Simulation summary

Within RPA@r2SCAN, SiP (P63/mmc) is found to have a total energy with respect to the R3̄m structure of 321.7 meV per atom.

rhombohedral silver aluminum sulfide (AgAlS₂) (R3m, no. 160) was studied in PET-MAD-S 1.6 (machine-learned potential), where its total energy with respect to the R3̄m structure equals 21.57 meV per atom.

Within HISS, Y2C (P-3m1) (remark: doubtful: it includes the strain energy of another functional's geometry) is found to have a total energy with respect to the R3̄m structure of 46.04 meV per atom.

trigonal Mg₂SSe (P3m1, no. 156) was studied in RPA@r2SCAN, where its total energy with respect to the R3̄m structure equals 16.74 meV per atom.

rhombohedral magnesium cadmium oxide (MgCdO₂) (R3m, no. 160) was studied in RPA@r2SCAN, where its total energy with respect to the R3̄m structure equals 93.85 meV per atom.